Simulation summary

amorphous GaZnO_x (Ga/Zn = 1/2), O atom (bonded to 1 Ga and 2 Zn; 2.92 Å from the defect) at an O vacancy (charge +2; the missing O was bonded to 1 Ga and 2 Zn; nearest metals Zn at 1.7 Å, Ga at 2.6 Å, Zn at 3.1 Å, Zn at 3.2 Å and Ga at 3.3 Å)
functional: HSE06 on r2SCAN geometries
remark: such values missed their lab check; a learned potential made the glass
quadrupole coupling C_Q of ¹⁷O: 3.38 MHz

gas-phase dissociative ionization e⁻ + Co(CO)(NO)(PMe3) → Co(NO)(PMe3) + CO⁺ + 2 e⁻
functional: ωB97M-V//ωB97X-D3(BJ)
remark: not checked against measurements; spin-contaminated
thermochemical threshold energy at 0 K: 15.54 eV

thermal ALD of TiSi2 on Si/Ti-terminated C54-TiSi2(131) (axes a < b < c) from Ti(N(CH3)2)3Cp, then Si3H8, doses: 10 Pa for 2 s then 100 Pa for 10 s, with 5 s purges
functional: a mean-field microkinetic model on rev-vdW-DF2 (worse than guessing on published processes)
remark: this model missed its lab check; the precursor already loosens a ligand as it lands; the model has no sink for the precursor's carbon, so any that stays limits growth; saturation is unsure, as dense layers rebuild the surface; no growth of TiSi2, with solid SiC favoured; that may be false, as this functional puts deposition too far uphill
net Si growth per cycle (400 °C): 0.00 atoms/nm²
net Ti growth per cycle (400 °C): 0.00 atoms/nm²

cubic yttrium oxide, vanadium atom occupying an yttrium lattice site, at the Y site with 6 O neighbors (average distance 2.28 Å), spin moment 1 μB in the +1 charge state and 2 μB in the 0 charge state
functional: HISS + one-dimensional multiphonon theory with HSE06 coupling
remark: a real capture probably passes through an excited state; the carrier changes its orbital on the way; the host also self-traps holes; from an extrapolated curve; such values missed their lab check badly, and real capture can be far faster
direct multiphonon capture cross-section at 300 K (hole capture at charge 0): 2.4e-18 cm²

o-Hf0.5Zr0.5O2(100) on a-SiO2, O atom (bonded to 1 H at 1.01 Å, 1 Si at 1.71 Å and 1 Zr at 2.25 Å; bonded to the added H; 0.4 Å into the amorphous SiO2 from the interface) at an O vacancy with added 2 H (charge +4; 0.4 Å into the amorphous SiO2 from the interface) in a stack
functional: HSE06 ΔSCF
remark: atoms' shifts narrowly missed their lab check; one small model of the interface; the alloy is an ordered stand-in; the passivant doesn't stay bonded at the defect; includes this model's interface dipole
core-level O 1s binding-energy shift (relative to the mean line inside the orthorhombic Hf0.5Zr0.5O2 without the defect): 3.66 eV

reaction Rh(CH2CHCH2)(CO)2* → Rh(CO)2* + CH2CHCH2* on Si-terminated MnP-type RhSi(011) (axes b < a < c) precovered with 7.6 I per nm², cell cross-section 1.58 nm^2
functional: rev-vdW-DF2
remark: this method missed its lab check on clean surfaces' barriers; the surface itself rearranges; the layer rearranges into a higher form than its reference, and a lower one may exist; only an estimate, as no saddle converged
energy of the transition state relative to the gas-phase reactant: 1.73 eV

hexagonal lanthanum oxide (P-3m1), strontium atom occupying a lanthanum lattice site next to an interstitial hydrogen atom, lowest formation energy configuration for each q
functional: r2SCAN
remark: not checked against measurements
relaxation volume (charge 0): 5.2 Å³
slope of the formation energy with tensile biaxial strain in the (001) plane (charge 0): -97 meV/%
slope of the formation energy with tensile strain under uniaxial stress along [100] (charge 0, minimum over orientations): -47 meV/%
slope of the formation energy with tensile strain under uniaxial stress along [100] (charge 0, maximum over orientations): 0 meV/%

H-covered Si(100)-p(2×1) with all dimers doubly occupied (one H per dimer Si), N atom (in C4H12N2Sb; bonded to 2 C and Sb; one of 2 alike) of the adsorbed product of the step Si-H* + Sb(NMe2)3 → Si-Sb(NMe2)2* + HNMe2, coverage = 0.85/nm2
functional: r2SCAN+rVV10
remark: the product may have lower forms
bond length N-C: 1.45 Å
bond length N-Sb: 2.05 Å
height above the adsorbate-free surface's top heavy atom: 2.8 Å

ruthenium (P63/mmc), ordered alloy with Te on 1 of 16 Ru sites, neutral Ru15Te supercell, space group P-6m2, uniaxial tension along [0001], all other stress components relaxed
functional: r2SCAN
remark: run without spin, though a magnetic state lies lower at the highest stress
volume change (at 1% tensile strain): 0.5 %
volume change (at 2.5% tensile strain): 1.3 %
volume change (at 5% tensile strain): 2.8 %
volume change (at 7.5% tensile strain): 4.4 %
volume change (at 8.8% tensile strain): 5.2 %
volume change (at 10% tensile strain): 6.1 %

cubic diamond (carbon), substitutional boron next to substitutional tin, lowest formation energy configuration for each q
functional: HSE06
remark: the pair may not be bound
relaxation volume (charge -1, Fermi level at the valence band top): 18.0 Å³
relaxation volume (charge -1, Fermi level at the conduction band bottom): 17.2 Å³
slope of the formation energy with tensile biaxial strain in the (001) plane (charge -1, Fermi level at the valence band top): -932 meV/%
slope of the formation energy with tensile strain under uniaxial stress along [110] (charge -1, Fermi level at the valence band top, minimum over orientations): -464 meV/%
slope of the formation energy with tensile strain under uniaxial stress along [110] (charge -1, Fermi level at the valence band top, maximum over orientations): -459 meV/%

Au adatom on α-Al2O3(0001)–OH with 15.3 bridging OH/nm², single-adatom limit
functional: transition-state theory on rev-vdW-DF2 with r2SCAN+rVV10's prefactor
remark: the same calculation in r2SCAN+rVV10 missed its lab check on barriers
rate per path of hopping in the easiest direction (25 °C): 350000 s⁻¹
rate per path of hopping in the easiest direction (100 °C): 7.8e+06 s⁻¹
rate per path of hopping in the easiest direction (250 °C): 2.7e+08 s⁻¹
rate per path of hopping in the easiest direction (400 °C): 2e+09 s⁻¹

HF2⁻-mediated Ge–O bond scission in the GeO2 model cluster GeF3-OGe(OH)3 in water, 3 added explicit waters, c(etchant) = 1 mol/L, associative path instead of the lowest path located
functional: LC-ωPBE-D3(BJ)/SMD//B3LYP-D4
remark: this method missed its lab check; rough, as a constrained structure stands in for a saddle
Gibbs energy barrier at 25 °C (largest rise from the reactants or any minimum reached first): 56.9 kJ/mol

initially clean Al(110) surface with O at a coverage of 2.2 × 10¹⁴ cm⁻², recoil ejection of Al from the surface, surface-normal outward recoil, Al with 6 Al-Al / 2 Al-O bonds to the surface, 1.29 Å below the topmost atom, lateral cell 0.90 nm², 0 K
functional: RPBE on r2SCAN geometries
remark: the same calculation in r2SCAN missed its lab check on differences between elements' cohesive energies
frozen-atom removal energy (to take neutral Al far away with every atom frozen): 4.51 eV

an adatom of Ti on free-standing monolayer WSe2 (2H) under 2% biaxial tension
functional: rev-vdW-DF2
remark: not checked against measurements
formation energy when neutral (from hcp Ti): 2.18 eV

gas-phase reaction Ga(CF3)Cl2 → GaCl2 + CF3
functional: a collision-limit estimate on ωB97M(2)//PBE0-D3(BJ)
remark: not checked against measurements
log10 of an upper bound on the high-pressure rate constant in s⁻¹ (200 °C): -12.2
log10 of an upper bound on the high-pressure rate constant in s⁻¹ (300 °C): -6.8
log10 of an upper bound on the high-pressure rate constant in s⁻¹ (400 °C): -3.0

In2O3 (amorphous), O atom (bonded to 3 In; 2.65 Å from the defect) at an O vacancy with one H 3.8 Å away (charge -1; as H on metal; the missing O was bonded to 3 In; the metals nearest to the vacant site are In at 1.8 Å, In at 1.9 Å, In at 2.2 Å, In at 3.5 Å and In at 3.5 Å)
functional: LAK on r2SCAN geometries
remark: such values missed their lab check; a learned potential made the glass; it may ionize in a larger cell; metals trap two of the electrons, and in HSE06 such forms are almost never as stable as charge +1
quadrupole coupling C_Q of ¹⁷O: 3.57 MHz

gaseous AlMe2(hmds), name: (bis(trimethylsilyl)amido)dimethylaluminium
functional: G0W0@ωB97X-D3(BJ)//ωB97X-D3(BJ)
binding energy of occupied level 1 (counted from the highest, with levels of like energy grouped): 8.8 eV

amorphous Zr2Al2O7, reaction Zr-O + H2 → Zr-H + H-O of one molecule with one Zr-O bond, at one 2.21 Å bond picked as typical, with the attacked Zr bonded to 7 O, and the leaving O to 2 Al and 1 Zr at angles of 97° and 139° to the bond
functional: PBE0-D3(BJ) on r2SCAN+rVV10 geometries
remark: a learned potential made the glass; the attacked bond doesn't fully break
calculated gap of the cell at Γ (in the product): 5.76 eV

tetragonal lead titanate (P4mm), selenium atom occupying an oxygen lattice site, Wyckoff position 1b, coordinated by 1 Ti at an average distance of 1.76 Å, chemical potentials referenced to the elemental phases (Δμ_i = 0)
functional: HSE06
remark: an unsure finite-size correction; not checked against measurements
formation energy with Fermi level at valence band top (charge +6): 0.11 eV

3C-silicon carbide (F-43m), cobalt atom occupying a silicon lattice site, 3C polytype, charge -2, spin 3/2, about Td symmetry, nucleus: Co with 4 C at 2.02 Å, part of the defect and with the most spin
functional: PBEsol on HSE06 geometries
remark: not checked against measurements
quadrupole coupling eQVzz/h of ⁵⁹Co: 0.00 MHz

RuCl2(CO)3* → RuCl(CO)3* + Cl* on a RuSi(110) slab (CsCl type, Ru/Si-terminated) with a preadsorbed I coverage of 4.1 nm⁻², cell cross-section 0.97 nm^2
functional: rev-vdW-DF2
remark: this method missed its lab check on clean surfaces' barriers; it binds differently on the clean surface
energy of the transition state less that on the clean surface, both relative to the gas: 1.94 eV

Ti5Si3 (P63/mcm), Br migration by the interstitial mechanism, at the highest saddle for diffusion in three dimensions, Br next to 2 Si and 6 Ti, host Si displaced off the lattice sites
functional: r2SCAN
Bader charge of Br: -1.07 e
Bader volume of Br: 18.2 Å³

shorted capacitor of wurtzite Al0.67Sc0.33N (0001) on Al(111) and under Ru(0001), 8 cation planes thick, ordered alloy with zigzag chains of the rarer cation, fcc Al and hcp Ru strained to fit the film, abrupt single-domain model, polarized away from the top interface
functional: r2SCAN+rVV10
remark: the same calculation in HSE06 missed its lab check
electron barrier (interface that the polarization points away from): 1.34 eV
electron barrier (interface that the polarization points toward): 1.03 eV
hole barrier (interface that the polarization points away from): 1.87 eV
hole barrier (interface that the polarization points toward): 2.17 eV

Y,Nb co-doped antipolar orthorhombic Pbca ZrO2 with 6.25% Y and 6.25% Nb on the cation sites, epitaxially strained to the (001) plane of the polar phase at +2% biaxial strain, in its own lowest-energy orientation, single Zr28Y2Nb2O64 SQS
functional: LDA
remark: not checked against measurements
energy relative to the polar Pca21 film: -19.2 meV per formula unit